crystal, space group, case, method, remark, result
Hf0.5Zr0.5O2 on SiO2/Si(001), -, Si atom (bonded to 3 O at 1.62 to 1.65 Å and 1 Si at 2.42 Å; 1.6 Å from the defect's centre; 2.6 Å into the amorphous SiO2 from the Si/SiO2 interface at the channel's lower face) at an O vacancy (charge 0; 2.3 Å into the amorphous SiO2 from the SiO2/Hf0.5Zr0.5O2 interface nearest the channel's lower face) in a stack, HSE06 ΔSCF, atoms' shifts narrowly missed their lab check; one small model of the interface; includes a wider rearrangement of the stack; the frozen core made Si's shifts 12% too large in test molecules, "EB(Si 2p, with defect) − EB(Si 2p, same atom without defect) -0.94 eV"
nitrided SiO2 film on a 4H-SiC(11-20) substrate, -, "Si atom (bonded to 1 H at 1.48 Å, 1 N at 1.77 Å and 2 C at 1.91 to 1.92 Å; 3.4 Å from the defect's centre; 0.7 Å into the 4H-SiC from the interface) at interstitial H (charge +1; at the interface) in a stack", PBEsol ΔSCF on HSE06 geometries, atoms' shifts narrowly missed their lab check; one small model of the interface; the frozen core made Si's shifts 12% too large in test molecules, "EB(Si 2p, with defect) − EB(Si 2p, same atom without defect) 0.48 eV; Si 2p core-level shift in the initial-state approximation, with respect to the same atom in the absence of the defect 0.49 eV; final-state term of ΔEB(Si 2p) relative to the same atom in the defect-free model -0.01 eV"
Si3N4 on Si(001), -, Si atom (bonded to 4 N at 1.72 to 1.78 Å; 2.7 Å from the defect's centre; 3.8 Å into the amorphous Si3N4 from the interface) at an N vacancy (charge +1; 1.6 Å into the amorphous Si3N4 from the interface) in a stack, HSE06 ΔSCF, atoms' shifts narrowly missed their lab check; one small model of the interface; the frozen core made Si's shifts 12% too large in test molecules; includes this model's interface dipole, ΔEB(Si 2p) referenced to the mean EB inside the Si without the defect 2.99 eV
"HfO2 (monoclinic, (001) orientation) on SiO2 (amorphous)", -, Si atom (bonded to 3 O at 1.60 to 1.64 Å and 1 N at 1.85 Å; bonded to the added N; 1.3 Å into the amorphous SiO2 from the interface) at an O vacancy with added N (charge +3; 0.6 Å into the amorphous SiO2 from the interface) in a stack, r2SCAN ΔSCF on HSE06 geometries, atoms' shifts narrowly missed their lab check; one small model of the interface; includes a wider rearrangement of the stack; atoms move off their sites; the atoms were relaxed in a higher electronic state; a final state kept from drawing electrons into an empty level; the frozen core made Si's shifts 12% too large in test molecules, "Si 2p core-electron binding energy shift (ΔCEBE), zeroed at the interior average of the amorphous SiO2 film without the defect 0.63 eV"
cubic yttrium oxide, -, "N-Si pair (N_O–Si_Y), charge +2, on the Y site with 6 O at 2.25 to 2.33 Å, atom: Si with 3 O at 1.67 to 1.68 Å and 1 N at 1.74 Å, part of the defect", PBEsol ΔSCF on r2SCAN geometries, such values missed their lab check; the frozen core may make Si's shifts 10 to 20% too large, Si 2p binding energy minus that of silicon substituting for yttrium in charge state +1 -0.10 eV
4H-silicon carbide, -, "Se atom occupying a C lattice site (Se_C), 4H polytype, charge +2, on the C site with 4 Si at 1.89 Å, atom: Si with 3 C at 1.83 Å and 1 Se at 2.26 Å, 2.3 Å from the defect", HSE06 ΔSCF on r2SCAN geometries, such values missed their lab check; the frozen core may make Si's shifts 10 to 20% too large, Si 2p BE shift referenced to the same crystallographic site in the pristine host 1.38 eV; Si 2p XPS chemical shift vs. the mean of all silicon sites in the defect-free crystal 1.36 eV
HfO2/SiO2 on Si(001), -, Si atom (bonded to 3 O at 1.66 to 1.69 Å and 1 Hf at 2.75 Å; 1.5 Å from the defect's centre; 0.9 Å into the amorphous SiO2 from the SiO2/HfO2 interface nearest the channel's upper face) at an O vacancy (charge 0; 0.5 Å into the amorphous SiO2 from the SiO2/HfO2 interface nearest the channel's upper face) in a stack, PBEsol ΔSCF on HSE06 geometries, atoms' shifts narrowly missed their lab check; one small model of the interface; the frozen core made Si's shifts 12% too large in test molecules; includes this model's interface dipole, "ΔEB(Si 2p) referenced to the mean EB inside the Si without the defect 1.49 eV; ΔE_init(Si 2p) relative to the mean binding energy inside the defect-free Si 0.06 eV; Si 2p BE shift due to core-hole screening, relative to the mean line inside the Si in the absence of the defect 1.43 eV"
(001) silicon with a nitrided SiO2 dielectric, -, Si atom (bonded to 2 N at 1.73 to 1.75 Å and 2 Si at 2.34 to 2.36 Å; bonded to the added N; 1.2 Å into the Si from the interface) at a regular Si-Si bond with added NH (charge 0; 0.8 Å into the Si from the interface) in a stack, HSE06 ΔSCF, atoms' shifts narrowly missed their lab check; one small model of the interface; the frozen core made Si's shifts 12% too large in test molecules, "EB(Si 2p, with defect) − EB(Si 2p, same atom without defect) 0.27 eV"
SiO2 on the Si3N4 substrate, -, "added Si atom (bonded to 1 H at 1.45 Å, 2 N at 1.71 Å and 1 Si at 2.29 Å; 5.8 Å into the amorphous Si3N4 from the interface) at interstitial Si (charge -2; 5.8 Å into the amorphous Si3N4 from the interface) in a stack", HSE06 ΔSCF, atoms' shifts narrowly missed their lab check; one small model of the interface; includes a wider rearrangement of the stack; a bond of the stack has broken; the frozen core made Si's shifts 12% too large in test molecules, "Si 2p core-electron binding energy shift (ΔCEBE), zeroed at the interior average of the amorphous Si3N4 film without the defect -2.46 eV"
Si4O5N2 on (001)-oriented Si, -, "Si atom (bonded to 1 F at 1.58 Å, 2 O at 1.64 to 1.66 Å and 1 N at 1.76 Å; bonded to the added F; 2.4 Å into the amorphous Si4O5N2 from the interface) at an O vacancy with added F (charge -1; 2.1 Å into the amorphous Si4O5N2 from the interface) in a stack", r2SCAN ΔSCF on HSE06 geometries, atoms' shifts narrowly missed their lab check; one small model of the interface; the frozen core made Si's shifts 12% too large in test molecules, "EB(Si 2p, with defect) − EB(Si 2p, same atom without defect) -0.11 eV"
Si0.75Ge0.25(001)/SiO2 heterostructure with the Si0.75Ge0.25 epitaxially strained to Si, -, Si atom (bonded to 3 Si at 2.35 to 2.41 Å and 1 Ge at 2.58 Å; 3.6 Å from the defect's centre; 7.7 Å into the Si0.75Ge0.25 from the interface) at a Ge vacancy (charge 0; 7.7 Å into the Si0.75Ge0.25 from the interface) in a stack, HSE06 ΔSCF, atoms' shifts narrowly missed their lab check; one small model of the interface; the alloy is an ordered stand-in; the frozen core made Si's shifts 12% too large in test molecules, Si 2p XPS chemical shift relative to the average binding energy inside defect-free Si0.75Ge0.25 0.08 eV
HfO2/SiO2 on Si0.75Ge0.25(001) strained to Si, -, Si atom (bonded to 3 Si at 2.36 to 2.39 Å and 1 Ge at 2.48 Å; 3.7 Å from the defect's centre; 7.4 Å into the Si0.75Ge0.25 from the Si0.75Ge0.25/SiO2 interface at the channel's upper face) at a Si vacancy (charge -1; spin moment 1 μB; 7.3 Å into the Si0.75Ge0.25 from the Si0.75Ge0.25/SiO2 interface at the channel's upper face) in a stack, PBEsol ΔSCF on HSE06 geometries, atoms' shifts narrowly missed their lab check; one small model of the interface; the alloy is an ordered stand-in; the mean of any spin-split line; the frozen core made Si's shifts 12% too large in test molecules, "EB(Si 2p, with defect) − EB(Si 2p, same atom without defect) -0.34 eV"
amorphous SiO2/monolayer MoS2 stack, -, Si atom (bonded to 4 O at 1.58 to 1.76 Å; 2.3 Å from the defect's centre; 2.9 Å into the amorphous SiO2 from the interface) at an O vacancy (charge +2; 2.7 Å into the amorphous SiO2 from the interface) in a stack, HSE06 ΔSCF on HSE06+D3(BJ) geometries, atoms' shifts narrowly missed their lab check; one small model of the interface; atoms move off their sites; not converged with the cell's size; the frozen core made Si's shifts 12% too large in test molecules, "EB(Si 2p, with defect) − EB(Si 2p, same atom without defect) 1.61 eV"
amorphous SiO2 on amorphous InGaZnO4 (model 2), -, Si atom (bonded to 4 O at 1.60 to 1.80 Å; 3.3 Å from the defect's centre; 1.6 Å into the amorphous SiO2 from the interface) at an O vacancy with added H (charge +3; 0.3 Å into the amorphous InGaZnO4 from the interface) in a stack, HSE06 ΔSCF, atoms' shifts narrowly missed their lab check; one small model of the interface; includes a wider rearrangement of the stack; atoms move off their sites; the passivant doesn't stay bonded at the defect; the frozen core made Si's shifts 12% too large in test molecules, "EB(Si 2p, with defect) − EB(Si 2p, same atom without defect) 1.63 eV"
GaN(1-100)–SiO2 interface structure, -, Si atom (bonded to 3 O at 1.58 to 1.71 Å and 1 N at 1.82 Å; 2.7 Å from the defect's centre; 0.9 Å into the amorphous SiO2 from the interface) at an O vacancy (charge +2; 1.4 Å into the amorphous SiO2 from the interface) in a stack, PBEsol ΔSCF on HSE06 geometries, atoms' shifts narrowly missed their lab check; one small model of the interface; the frozen core made Si's shifts 12% too large in test molecules, "EB(Si 2p, with defect) − EB(Si 2p, same atom without defect) 1.17 eV; Si 2p core-level shift in the initial-state approximation, with respect to the same atom in the absence of the defect 1.25 eV; final-state term of ΔEB(Si 2p) relative to the same atom in the defect-free model -0.08 eV"
Si3N4/Al0.25Ga0.75N system (polar Al0.25Ga0.75N orientations), -, Si atom (bonded to 4 N at 1.71 to 1.78 Å; 3.4 Å from the defect's centre; 3.2 Å into the amorphous Si3N4 from the interface at the N face (000-1) of Al0.25Ga0.75N) at an N vacancy (charge +3; 4.0 Å into the amorphous Si3N4 from the interface at the N face (000-1) of Al0.25Ga0.75N) in a stack, PBEsol ΔSCF on HSE06 geometries, atoms' shifts narrowly missed their lab check; one small model of the interface; the frozen core made Si's shifts 12% too large in test molecules, "Si 2p core-electron binding energy shift (ΔCEBE), zeroed at the interior average of the amorphous Si3N4 film without the defect 0.99 eV; initial-state (IS) core-level shift ΔEIS of Si 2p, with the mean binding energy inside the defect-free amorphous Si3N4 taken as zero 1.11 eV; final-state term in ΔEB(Si 2p), taking the interior mean of the defect-free amorphous Si3N4 as zero -0.12 eV"
monoclinic HfO2, P21/c, "Si on Hf's site next to W on Hf's site, charge +2, atom: Si with 4 O at 1.64 to 1.72 Å, part of the defect", HSE06 ΔSCF on r2SCAN geometries, such values missed their lab check; the frozen core may make Si's shifts 10 to 20% too large, Si 2p binding energy minus that of silicon substituting for hafnium in charge state 0 0.25 eV
Al2O3 on Si(001), -, Si atom (bonded to 1 P at 2.29 Å and 3 Si at 2.36 to 2.44 Å; bonded to the added P; 1.7 Å into the Si from the interface) at a Si dangling bond (backed by three Si) with P in place of the Si (charge 0; 0.7 Å into the Si from the interface) in a stack, r2SCAN ΔSCF on HSE06 geometries, atoms' shifts narrowly missed their lab check; one small model of the interface; the frozen core made Si's shifts 12% too large in test molecules, ΔEB(Si 2p) referenced to the mean EB inside the Si without the defect 0.48 eV
ZrSiO4, I41/amd, "La on Zr's site, charge -1, atom: Si with 4 O at 1.61 to 1.63 Å, 3.1 Å from the defect", PBEsol ΔSCF on r2SCAN geometries, such values missed their lab check; the frozen core may make Si's shifts 10 to 20% too large, Si 2p core-level shift relative to the perfect crystal -0.43 eV
bixbyite indium oxide, -, "Si-Zn pair (Si_In–Zn_In), charge 0, on the In site with 6 O at 2.13 to 2.23 Å, atom: Si with 4 O at 1.65 to 1.70 Å, part of the defect", PBEsol ΔSCF on r2SCAN geometries, such values missed their lab check; the frozen core may make Si's shifts 10 to 20% too large, Si 2p binding energy minus that of silicon substituting for indium in charge state +1 -0.87 eV
β-gallium oxide, No. 12, "Ca-Si pair (Ca_Ga–Si_Ga), charge 0, on the Ga site with 6 O at 1.94 to 2.07 Å and the Ga site with 4 O at 1.84 to 1.87 Å, atom: Si with 4 O at 1.61 to 1.66 Å, part of the defect", PBEsol ΔSCF on r2SCAN geometries, such values missed their lab check; the frozen core may make Si's shifts 10 to 20% too large, Si 2p binding energy minus that of silicon substituting for gallium in charge state +1 -0.42 eV
α-Al2O3, R-3c, "Si on Al's site next to Zr on Al's site, charge -2, atom: Si with 3 O at 1.93 Å and 1 Al at 2.37 Å, part of the defect", PBEsol ΔSCF on r2SCAN geometries, such values missed their lab check; the frozen core may make Si's shifts 10 to 20% too large, Si 2p binding energy minus that of silicon substituting for aluminum in charge state +1 -5.42 eV